We ran HSE06 on r2SCAN geometries on a Zn atom (bonded to 4 O; 3.27 Å from the defect) at interstitial H (charge -1; as a hydroxyl; nearest metals Ga at 2.4 Å, Zn at 2.6 Å, In at 3.0 Å, Ga at 3.1 Å and Zn at 3.3 Å) in amorphous 1:3:2 indium-gallium-zinc oxide (remark: such values missed their lab check; a learned potential made the glass; metals trap two of the electrons, and in HSE06 such forms are almost never as stable as charge +1; includes a lasting rearrangement of the glass) and found that its ⁶⁷Zn quadrupole coupling constant (C_Q) is 22.6 MHz.
We ran LAK on r2SCAN geometries on a Zn atom (bonded to 4 O at 1.96 to 2.03 Å) (the higher in coupling of 2 such) in amorphous gallium-zinc oxide (1:5 Ga:Zn) (defect-free, quenched sample 1) (remark: such values missed their lab check; a learned potential made the glass) and found that its ⁶⁷Zn quadrupole coupling constant (C_Q) is 44.5 MHz.
We ran r²SCAN on a Zn atom (bonded to 4 O; 2.67 Å from the defect) at an O vacancy holding one H (charge +1; as H on metal; the missing O was bonded to 2 Ga and 1 Zn; nearest metals Ga at 1.8 Å, Ga at 2.0 Å, Zn at 2.7 Å, Zn at 2.9 Å and Zn at 3.2 Å) in melt-quenched amorphous InGaZnO$_4$ (quench rate 3 K/ps) (remark: such values missed their lab check; a learned potential made the glass) and found that its ⁶⁷Zn quadrupole coupling constant (C_Q) is 31.1 MHz and its η$_Q$ is 0.44.
We ran HSE06 on r2SCAN geometries on a Zn atom (bonded to 4 O at 1.95 to 2.13 Å) in amorphous 1:3:6 indium-gallium-zinc oxide (defect-free, quenched sample 4) (remark: such values missed their lab check; a learned potential made the glass) and found that its ⁶⁷Zn quadrupole coupling constant (C_Q) is -23.3 MHz.